DFT results

At the r2SCAN+rVV10 level, the reaction Si-N + HBr → Si-Br + H-N of one molecule with one Si-N bond in Si-rich a-SiN:H with 13 at.% H (Si52N56H16 model) (at one 1.78 Å bond picked for a low transition state, with the attacked Si bonded to 3 N and 1 Si, and the leaving N to 3 Si at angles of 103° and 113° to the bond, in the product) (remark: the glass is a bond-switching model; the attacked bond doesn't fully break) shows a Si–N distance for the scissile bond (attacked to departing atom) of 2.01 angstrom, a Si(attacked)–Br(molecule) distance of 2.49 angstrom, a distance between the Br of the molecule and the transferred H of 2.39 angstrom and an interatomic distance between the departing N and the migrating H of 1.04 angstrom. At the r2SCAN+rVV10 level, the reaction Si-N + H2 → Si-H + H-N of one molecule with one Si-N bond in hydrogenated amorphous silicon carbonitride (a-SiCN:H, 21 at.% H, Si46N32C26H28 cell) (at one 1.81 Å bond picked as typical, with the attacked Si bonded to 3 N and 1 C, and the leaving N to 3 Si at angles of 113° and 121° to the bond, in the product) (remark: the glass is a bond-switching model; other bonds change too) shows a Si–N distance for the scissile bond (attacked to departing atom) of 2.70 angstrom, a distance of the molecule's attacking hydrogen atom from the attacked silicon atom of 1.46 angstrom, a d(H_attacking–H_transferred) of 1.88 angstrom and an interatomic distance between the departing N and the migrating H of 1.02 angstrom.